DFT results

Compound	Case	Functional	Remark	Result
alpha-Al₂O₃	nearest-neighbor Va_Al–N_O pair, charge -3, spin 1/2, about C1 symmetry, nucleus: Al with 1 N at 1.82 Å and 5 O at 1.89 to 2.01 Å, 1.82 Å from the atom with the most spin	DD-PBE0 on HSE06 geometries	the isotropic part lacks core polarization	²⁷Al isotropic hyperfine coupling constant -41.2 MHz; ²⁷Al dipolar hyperfine coupling b (A_∥ = a_iso + 2b) -0.91 MHz
wurtzite Al₀.₆₇Sc₀.₃₃N(0001) capacitor with short-circuited Al(111) electrodes	6 cation layers thick, ordered alloy with minority cations in zigzag chains, fcc Al strained to match the film, abrupt interfaces, single domain	LDA on r2SCAN+rVV10 geometries	the same calculation in r2SCAN+rVV10 missed its lab check; the film is so thin that its interfaces distort its middle; an electrode reconstructed; includes any change in the interface's bonding	n-type SBH difference between polarization states (away from minus toward the electrode) -0.15 eV
V_C near the interface of SiO₂ on the polar faces of 4H-SiC	Si-coordinated site (CN = 4) in 4H-SiC, d = 1.3 Å from interface 1, (0001) Si face in contact with SiO₂	HISS	one site in one model; shallow levels aren't counted; the defect moves or rebonds away from this site; includes a wider rearrangement of the stack	stable charge state in the p-type limit (E_F at the top of the 4H-SiC valence band) 2 e; stable charge state at the CBM of 4H-SiC -2 e
α-quartz SiO₂	nearest-neighbor Mg_Si–B_Si pair, charge 0, C1 symmetry, local vibrational mode: the highest of 4	r²SCAN	-	fraction of the mode's kinetic energy localized on the defect's B atom 0.56; fraction of the mode's kinetic energy on an O atom 1.36 Å from the defect's B (larger fraction of 2 such atoms) 0.22; fraction of the mode's kinetic energy on an O atom 1.36 Å from the defect's B (smaller fraction of 2 such atoms) 0.12; tilt of the defect B atom's oscillation direction away from the c-axis 55 degrees